DFT results

compound  symmetry  case  experiment  method  remark  result
WRh3  #194  r2SCAN structure  -  HSE06 hybrid DFT  -  average carrier speed at the Fermi level 5.02 ×10⁵ m/s
the gas-phase ligand exchange WH2Cp2 + AlCl3 → WH2CpCl + AlCpCl2  -  -  -  PW6B95-D3(BJ)//ωB97X-D3(BJ)  not checked against measurements  298 K reaction enthalpy 165.5 kJ/mol
a-SiO2 with an OH site density of 4.1 sites/nm²  -  reaction O-H* + Ru(EtCp)2 → O-Ru(EtCp)* + EtCpH (Ru(EtCp)2 = bis(ethylcyclopentadienyl)ruthenium) at a full inhibitor layer of CF3COOH (bound by CF3COOH + OH* → C2O2F3* + H2O; 3.4 per nm²), 1.45 nm² cell  -  r2SCAN+rVV10  not checked against measurements; one patch of a glass that a learned potential made; the slab has a lower form  ΔE_rxn (separated reactants → adsorbed products) 1.50 eV
free-standing (100) slab of monoclinic (P21/c) HfO2 with 6 cation layers  -  with 1 HCl taken up on each face per 27 Å² cell  -  HSE06 on r2SCAN+rVV10 geometries  this method missed its lab check; sensitive to the arrangement of H; the k-mesh can miss a band edge  ionization energy from the bulk VBM averaged over both surfaces 9.50 eV
interstitial F at the coincidence interface of Al3Sc(111) with Ti(0001)  -  one solute atom per 0.87 nm², matched at 1:4 surface cells, rotated by 0°, Ti strained by -1.6% and -1.6%  -  DFT (PBEsol)  not checked against measurements; an idealized interface, with no sites tried inside the Ti  most negative segregation energy from an interstitial site in bulk Al3Sc (negative if segregation is favoured) -1.38 eV
gas-phase ion-pair formation e⁻ + TiCl(NMe2) → Ti(NMe2)⁺ + Cl⁻ + e⁻  -  -  -  PBE0-D3(BJ)//ωB97X-D3(BJ)  not checked against measurements  reaction threshold energy from thermochemistry at 0 K 7.45 eV
Pt  #225  Cu_Pt at the (111) intrinsic stacking fault  -  r2SCAN meta-GGA  not checked against measurements  ΔE_seg (site adjacent to the fault plane, nearest position, negative = segregation favored) 0.051 eV; E_seg at the most stable site near the fault, negative for binding -0.024 eV
the gas-phase reaction La(allyl)3 → La(allyl)2 + allyl  -  -  -  a collision-limit estimate on CCSD(T)//PBE0-D3(BJ)  not checked against measurements; the program warned about an electronic state  log10 k∞ (s⁻¹), upper bound, 200 °C -13.2; log10 k∞ (s⁻¹), upper bound, 300 °C -7.5; log10 k∞ (s⁻¹), upper bound, 400 °C -3.5
organosilicate glass (SiCOH) with 25% of its bridges as Si-CH2-Si (Si32C16O48H32 model)  -  one NH3 molecule, at one cell's lowest site, centred 2.43 Å from the nearest atom of the undisturbed glass, closest contact H to O 2.31 Å, at rest  -  r2SCAN+rVV10  the glass is a bond-switching model  net Bader charge on the molecule 0.02 e; largest bond distance within the molecule 1.021 Å; max. glass-atom displacement 0.16 Å; glass deformation energy E_def 0.02 eV
gas-phase dissociative electron attachment e⁻ + AlH2(NMe3) → AlH(NMe3) + H⁻  -  -  -  PBE0-D3(BJ)//ωB97X-D3(BJ)  not checked against measurements  reaction threshold energy from thermochemistry at 0 K 1.96 eV
amorphous ternary oxide containing indium and zinc in a mole ratio of 1 to 3  -  In atom (bonded to 6 O; 3.28 Å from the defect) at an O vacancy holding one H (charge +1; as H on metal; the missing O was bonded to 1 In and 3 Zn; nearest metals Zn at 1.9 Å, Zn at 1.9 Å, Zn at 2.5 Å, In at 2.7 Å and In at 3.3 Å)  -  r2SCAN meta-GGA  not checked against measurements; a learned potential made the glass; the structure isn't a minimum in HSE06; without the cell's charged background, about 0.2 eV higher per unit of positive charge; with the core hole its sign may differ  In 1s binding energy shift without final-state effects, relative to the In average in the defect-free film 0.13 eV; initial-state contribution to the In 1s binding energy shift, referenced to the same atom with no defect present 0.16 eV
PtSi  Pnma  (011) surface, outer planes as cut: Si2/Pt2/Pt2/Si2 at depths of 0.0/0.9/1.2/2.1 Å, axes: 5.7 × 3.6 × 6.0 Å  PtSi (Pnma): work function 5.4 eV (300 K)  optB88-vdW//rev-vdW-DF2  not checked against measurements  work function φ 5.10 eV
AlI3 adsorbed on the mixed aluminum/nickel-terminated (110) face of NiAl already carrying 12.8 aluminum adatoms per square nanometer  -  0.94 nm² cell  -  r2SCAN+rVV10//rev-vdW-DF2  the same calculation in rev-vdW-DF2 missed its lab check on clean surfaces; it may split as it lands  shift in adsorption energy vs. the clean surface (positive if weaker) 0.41 eV
gas-phase ion-pair formation e⁻ + La(iPr-fmd)2 → La(iPr-fmd)⁺ (rearranged) + iPr-fmd⁻ + e⁻  -  iPr-fmd: N,N'-diisopropylformamidinato  -  r2SCAN-D4//ωB97X-D3(BJ)  not checked against measurements  reaction threshold energy from thermochemistry at 0 K 7.11 eV
RuAl(100) slab with one Ge atom substituted at the Ru site 1.3 Å below its Al-terminated surface  -  -  -  r2SCAN+rVV10 on rescaled rev-vdW-DF2 geometries  the same calculation in rev-vdW-DF2 missed its lab check on pure metals; metastable, as the impurity lies lower away from the site  Ge-for-Ru substitution energy vs. solid germanium and ruthenium 1.92 eV; E_seg (vs. equivalent site 4.3 Å deep, negative when this site is preferred) 1.11 eV
4H-SiC  #186  As at the C position, 4H polytype, hexagonal (h) C site, charge +1, no free-carrier scattering, 1e20 defects/cm³, averaged over directions  -  r2SCAN + T-matrix and Boltzmann transport  this method missed its lab check on dopants that give free carriers; the defect's scattering is probably a little low  lattice thermal conductivity κL at room temperature for a boundary mean free path of 20 nm 24.7 W m⁻¹ K⁻¹; lattice thermal conductivity κL at room temperature for a boundary mean free path of 100 nm 51.7 W m⁻¹ K⁻¹; lattice thermal conductivity κL at room temperature for a boundary mean free path of 1000 nm 90.1 W m⁻¹ K⁻¹
amorphous InGaZnO4  -  Zn atom (bonded to 4 O at 1.94 to 2.05 Å), defect-free, quenched sample 1  -  r2SCAN with semicore states  such values missed their lab check; a learned potential made the glass  C_Q (e²qQ/h) of ⁶⁷Zn -17.8 MHz
uncovered (0001) face of ruthenium  -  Cl atom (bonded to 3 Ru of the surface) of the adsorbed product of the step TiCl4 → TiCl3* + Cl*, coverage 0.99 per nm²  -  RPBE ΔSCF on r2SCAN+rVV10 geometries  its lab check passed, but had no case like this; the product may have lower forms  BE(Cl 2p3/2) relative to the Fermi edge with single-line experimental calibration 198.98 eV
an N dangling bond (backed by two Ga and one Al) near the interface of Si3N4 on the polar faces of Al0.25Ga0.75N  -  1.0 Å into the Al0.25Ga0.75N from interface 2, the N face, (000-1), of Al0.25Ga0.75N against Si3N4, total charge 0, reaction: N-H + H′2 → N-H′ + HH′  -  r2SCAN meta-GGA  one path at one site in one model; an end point may not be fully relaxed; the path dips below its end; not checked against measurements  energy of the final state with respect to the neutral passivated site alone and a free H2 molecule 0.83 eV
t-HfO2 (101) slab in vacuum (P42/nmc, 6 cation layers)  -  indexed on a 3.6 × 3.6 × 5.2 Å cell, bare, doped with 1 Ba for Hf and 1 O vacancy per 45 Å² cell, dopants in the outermost cation layer  -  one-shot HSE06 on r2SCAN+rVV10 orbitals and geometries  not checked against measurements; the doped film is only metastable; the k-mesh can miss a band edge  ionization energy of the surface near the dopants 6.36 eV; ionisation potential of the surface furthest from the dopants 7.64 eV; surface electron affinity on the side of the slab closer to the dopants 0.80 eV; electron affinity χ on the far side of the film 2.08 eV; calculated bandgap (counting any surface states) 5.56 eV
aqueous reaction HOOCCOOH + Ga(OH)2(OGa(OH)2(H2O))(H2O) → Ga(OH)2(OC(O)(C(O)(OH)))(H2O) + Ga(OH)3(H2O)  -  undissociated molecules at 1 mol/L in pure water, no explicit solvent  -  ωB97M-V/SMD//B3LYP-D4  checked against only a few measurements  free-energy change ΔG from reactants to products at 25 °C 13.2 kJ/mol; electronic energy of reaction 14.6 kJ/mol
gaseous GaHFCl  -  name: chlorofluorohydridogallium  -  ωB97M-V//ωB97X-D3(BJ)  -  Ga 4p AO contribution to the excess-electron MO (optimized anion) 40 %; Ga 4s AO contribution to the excess-electron MO (optimized anion) 27 %; H 1s AO contribution to the excess-electron MO (optimized anion) 11 %; Cl 3p AO contribution to the excess-electron MO (optimized anion) 10 %; F 2p AO contribution to the excess-electron MO (optimized anion) 5 %; contribution from outside the free atoms' occupied shells to the extra electron's orbital in the optimised anion 7 %
the gas-phase dissociation SnCl2(NH3) → SnCl(NH3) + Cl  -  -  -  CCSD(T)//ωB97X-D3(BJ)  not checked against measurements  BDE(0 K) 4.14 eV
the gas-phase dissociative electron attachment e⁻ + GaI → Ga⁻ + I  -  -  -  PBE0-D3(BJ)//ωB97X-D3(BJ)  not checked against measurements; an atom's spin-orbit lowering may be too small  reaction threshold energy from thermochemistry at 0 K 3.16 eV